PtSi deposition via Pt(PF$_3$)$_4$(g) + SiH$_4$(g) → PtSi(s) + 4 PF$_3$(g) + 2 H$_2$(g)
functional: RPBE//rev-vdW-DF2
remark: this method missed its lab check, putting depositions too far uphill
reaction energy (electronic): 0.20 eV
Gibbs free energy change at 200 °C for gaseous reactants and products each at 1 bar: -2.86 eV
Gibbs free energy change at 300 °C for gaseous reactants and products each at 1 bar: -3.43 eV
Gibbs free energy change at 400 °C for gaseous reactants and products each at 1 bar: -4.00 eV

clean, flat face-centered cubic Cu(100) surface, p(1×1) cell
functional: DFT-r2SCAN
remark: not checked against measurements
interband reflection probability of electrons: 0.00

O-deficient, Sr-doped monoclinic Hf$_{0.5}$Zr$_{0.5}$O$_2$ (P21/c), 3.12% of cation sites holding Sr and 1.56% of O sites empty for charge neutrality, epitaxial constraint: polar phase (001), biaxial strain +3%, orientation of lowest energy for this phase, 1 SQS, Zr$_{16}$Hf$_{15}$SrO$_{63}$
functional: r²SCAN+rVV10
effective coordination number around O: 3.4
mean bond length of oxygen atoms: 2.140 Å

4H-silicon carbide (space group P6$_3$mc, No. 186), F incorporated on the C sublattice paired with an interstitial N atom, 4H polytype, charge +1, spin 1/2, on the hexagonal site of C, about Cs symmetry, nucleus: Si with 1 N at 1.78 Å and 3 C at 1.86 to 1.87 Å, 1.78 Å from the atom with the most spin
functional: DD-PBE0 on HSE06 geometries
remark: a lower, rearranged state exists
net unpaired spin inside the atomic Voronoi polyhedron: 0.003 electrons

fully strained (unrelaxed in-plane) epitaxial Ni layer on Ag(110), 1 monolayer
functional: r²SCAN+rVV10
work function: 4.25 eV
minimum first-layer–substrate Ag distance: 2.55 Å
Bader charge per atom in the first layer: 0.12 e
abs(μ$_{spin}$) per atom (Hirshfeld, top layer): 0.98 Bohr magnetons
d-band center of the top layer relative to the Fermi level: -1.58 eV

pair of neutral I and Ba atoms in vacuum, head-on approach along the lowest potential curve found, at the stated c.m. energy
functional: scalar-relativistic CCSD(T)
remark: not checked against measurements
minimum interatomic separation R$_{min}$ in a collision at 3000 eV: 0.539 Å

aqueous [Pd(C2H3N3)(OH)(H2O)2]⁺, square planar, singlet, ligand bound by 1 ring N, protonated at ring N; ligand, in any protonation state: 1,2,4-triazole
functional: ωB97M-V/SMD//B3LYP-D4 with no outer waters
Pd IAO atomic charge: 0.96 e
intrinsic atomic orbital charge on the 1,2,4-triazole ligand: 0.33 e
IAO charge per coordinated H2O (avg.): 0.14 e
hydroxo ligand charge q(OH) from IAO population analysis: -0.58 e
most positive IAO partial charge among the hydrogen atoms: 0.445 e

amorphous InGaZnO4 of low density (5.53 g/cm³), O atom (bonded to 1 In, 1 Ga and 1 Zn; 3.58 Å from the defect) at an O vacancy (charge 0; the missing O was bonded to 2 In and 2 Ga; nearest metals Ga at 1.7 Å, In at 1.8 Å, In at 2.4 Å, Ga at 2.5 Å and In at 3.3 Å)
functional: DFT-r2SCAN
remark: such values missed their lab check; a learned potential made the glass
¹⁷O QCC (C_Q): 4.98 MHz
EFG asymmetry parameter η: 0.53

tetragonal polymorph of ZrO$_2$ (P42/nmc) with 3.12% of its cation sites taken by Sc and 3.12% by V, zero stress, one Zr$_{30}$ScVO$_{64}$ special quasirandom structure (SQS)
functional: r²SCAN+rVV10
average Bader charge of Sc: 2.14 e
average Bader charge of Zr: 2.70 e
average Bader charge of V: 2.32 e
average Bader charge of O: -1.33 e

pair of neutral Be and Ca atoms in vacuum, head-on approach along the lowest potential curve found, at the stated c.m. energy
functional: scalar-relativistic PBE0
remark: not checked against measurements
minimum interatomic separation R$_{min}$ in a collision at 1 eV: 2.198 Å
minimum interatomic separation R$_{min}$ in a collision at 3 eV: 1.782 Å
minimum interatomic separation R$_{min}$ in a collision at 10 eV: 1.286 Å
minimum interatomic separation R$_{min}$ in a collision at 30 eV: 0.982 Å
minimum interatomic separation R$_{min}$ in a collision at 100 eV: 0.702 Å
minimum interatomic separation R$_{min}$ in a collision at 300 eV: 0.4601 Å

Mn on the Hf sublattice at the 180° domain boundary on (010) in polar orthorhombic Hf$_{0.5}$Zr$_{0.5}$O$_2$ (Pca2_1, No. 29), Pbca-type DW (tetragonal-mode reversal, no polar-layer shift), alternating (001) cation planes, charge state 0, defect site (0, 0, 0) of the nonpolar parent, 53 Å² of DW per defect, DW migration with O crossing the cation plane
functional: r²SCAN on r²SCAN+rVV10 geometries
remark: not checked against measurements
activation energy of the single wall step that crosses the defect, taken in the easier direction: 0.800 eV
ΔE‡ of the domain-wall step through the defect, harder direction: 1.081 eV
overall migration barrier of the domain wall past the defect in the easier direction: 1.108 eV
highest overall energy barrier for domain-wall motion past the defect in the harder direction: 1.109 eV
DW migration barrier, defect-free, same wall area: 0.774 eV

gas-phase dissociative ionization e⁻ + Rh(NH2)(chd) → Rh(chd) + NH2⁺ + 2 e⁻, chd: 1,3-cyclohexadiene
functional: B2GP-PLYP-D3(BJ)//ωB97X-D3(BJ)
remark: not checked against measurements
thermodynamic energy threshold E$_{thr}$ at 0 K: 14.86 eV

PO* dissociation to O* and P* on γ-TiAl(110) with Al termination
functional: optB88-vdW//rev-vdW-DF2
remark: the same calculation in rev-vdW-DF2 missed its lab check
forward activation barrier from the adsorbed reactant: 0.02 eV

unimolecular decomposition IF$_5$⁻ → F⁻ + IF$_4$ in vacuum
functional: ωB97M-V//ωB97X-D3(BJ)
remark: not checked against measurements; unsure, as CCSD(T) disagrees
E$_{diss}$ at 0 K: 2.94 eV

2H-WS2 (space group P63/mmc), interstitial Au
functional: G0W0@r²SCAN + r²SCAN+rVV10 relaxation energies
remark: a lower state may be missing; spin-orbit coupling matters here, and is left out; less sure for a partly filled d or f shell; a charge may not be stable; not converged with the cell's size; not checked against measurements
E(+/0) - E$_{VBM}$: 1.28 eV
E(0/-) - E$_{VBM}$: 1.38 eV

bare Ru(0001), reaction Ta(NMe2)5 → Ta(NMe2)4* + NMe2* (Ta(NMe2)5 = pentakis(dimethylamido)tantalum) at a full inhibitor layer of acetylacetone (enol) (bound by Hacac → C5H7O2* + ½ H2; 2.5 per nm²), less one molecule per cell,, 1.57 nm² cell, gas at 10 Pa
functional: transition-state theory on rev-vdW-DF2//r²SCAN+rVV10
remark: not checked against measurements; with estimated vibrations
log k (base 10, k in s⁻¹) for the surface reaction from the adsorbed state at 250 °C: -15.1

t-ZrO$_2$:Bi (P42/nmc) with 6.25% Bi on the cation sublattice and 1.56% charge-compensating V_O on the O sublattice, zero stress, one Zr$_{30}$Bi$_2$O$_{63}$ special quasirandom structure (SQS)
functional: DFT-PBEsol
remark: the same calculation in r2SCAN+rVV10 missed its lab check
relative energy (polar Pca2_1 phase = 0): 9.9 meV per formula unit

zinc-blende GaAs (space group F-43m), Fe on Ga's site, neutral, 5 unpaired electrons, 1e20 defects/cm³
functional: PBEsol (partly with r²SCAN force constants) + T-matrix and Boltzmann transport
remark: the same calculation in r2SCAN missed its lab check; leaves out scattering by the defect's spin or reorientation; the change in the bonds probably reaches beyond the atoms calculated
lattice contribution to the thermal conductivity at 200 K: 43.5 W/(m K)
lattice contribution to the thermal conductivity at 400 K: 21.8 W/(m K)
lattice contribution to the thermal conductivity at 600 K: 14.2 W/(m K)

perfect crystal of CsCl-type NiAl, tension normal to (111) at 0 K, lateral lattice fixed, no shear, smallest cell so no slip is possible, tensile stress positive
functional: RPBE
tensile stress at 0% strain: 0.1 GPa
tensile stress at 3% strain: 7.9 GPa
tensile stress at 6% strain: 13.6 GPa
tensile stress at 9% strain: 17.4 GPa
tensile stress at 12% strain: 20.1 GPa
tensile stress at 15% strain: 21.9 GPa

Si(100)-(2×1)-H with singly H-terminated dimer atoms, reaction Si-H* + Hf(MeCp)2Me(OMe) → Si-Hf(MeCp)2(OMe)* + CH4 (ligand exchange on a hydrogen-ended surface), 1.18 nm² surface cell
functional: r²SCAN+rVV10
remark: not checked against measurements; includes a rearrangement after desorption
overall kinetic barrier for reaction and desorption (largest cumulative climb between any state and a later one): 1.32 eV

Ag (space group Fm-3m), interstitial F, under 1 bar each of HF and H2, if no compound forms
functional: DFT-r2SCAN
remark: not checked against measurements
common logarithm of the equilibrium F-to-host atom ratio in solid solution at 100 °C: -24.8
common logarithm of the equilibrium F-to-host atom ratio in solid solution at 400 °C: -15.7
common logarithm of the equilibrium F-to-host atom ratio in solid solution at 800 °C: -11.4

F-43m InAs with [Be_In] = 1.1×10²¹ cm⁻³ (6.25% of In sites), neutral dopants in a periodic supercell, lattice constants fixed at the undoped r2SCAN+rVV10 values, without SOC
functional: DFT-r2SCAN
remark: the same calculation in HSE06 missed its lab check
theoretical dopant-induced band-gap change ΔE$_g$ between host-derived band edges: 0.072 eV

gas-phase ion-pair dissociation e⁻ + CoF$_2$Cl → CoF$_2$⁺ + Cl⁻ + e⁻
functional: CCSD(T)//ωB97X-D3(BJ)
remark: not checked against measurements
thermodynamic energy threshold E$_{thr}$ at 0 K: 9.64 eV

Mo (bcc) sigma-5 (210)[001] symmetric tilt boundary containing P, 0.89 nm² per solute atom
functional: DFT-PBEsol
remark: only its sign in r2SCAN was checked against measurements
ΔW$_{sep}$ per solute atom (Rice-Wang), solute at the most stable site of either fracture surface, negative for embrittlement: -0.73 eV